{"formula": "interstitial H near the interface of nitrided SiO2 on Si0.75Ge0.25(110) strained to Si", "case": "5.1 Å into the amorphous SiO2 from interface 2, bonded to 1 O at charge +1, bonded to 1 Si at charge -1, Fermi level at the VBM of Si0.75Ge0.25, against H2 molecules", "xc": "r²SCAN", "remark": "one site in one model; not checked against measurements", "E_form(q = 0) [eV]": 2.26}
{"formula": "Mo", "sg": "Im3̄m", "case": "C_i–S_Mo defect pair, 108-atom host supercell, defects separated by 3.69 Å, no host atom adjacent to both, 6 molybdenum atoms next to the carbon", "xc": "r²SCAN", "off-centre shift of sulfur relative to its lattice site [Å]": 0.30}